formula	space group	system	theory	remark	result
beta-Si3N4	P6_3/m, no. 176	B(Si)–Mg(Si) pair, most stable geometry for each charge state	HSE06	the pair may not be bound; not checked against measurements	ε(2−/3−) − E_v 2.64 eV; pressure coefficient of the (-2/-3) transition level relative to the valence band maximum 5 meV/GPa; d[E_C − ε(-2/-3)]/dP 8 meV/GPa
TaC	Fm-3m, no. 225	Ir(i) defect	RPBE on r2SCAN geometries	not checked against measurements; it pushes an atom of C off its site	solution energy of Ir relative to bulk Ir 8.87 eV
dissociation step *Pt(CO)2 → *Pt(CO) + *CO on the (111) facet of Pt	-	-	rev-vdW-DF2	-	TS Pt···C distance (bond cleavage) 2.56 Å; magnitude of the TS imaginary frequency with the slab atoms held fixed 166 cm⁻¹; net Bader charge of the adsorbate at the transition state 0.04 e; zero-point energy correction to the forward activation energy -0.02 eV
bixbyite Y2O3	-	Sb(Y) defect, at the Y site with 6 O neighbors (average distance 2.28 Å), spin moment 0 μB in the -2 charge state and 1 μB in the -3 charge state	HISS	it has rearranged away from the named sites; one charge is never the lowest (negative U); such values missed their lab check	vertical optical transition energy for electron ionization at q = -3 2.39 eV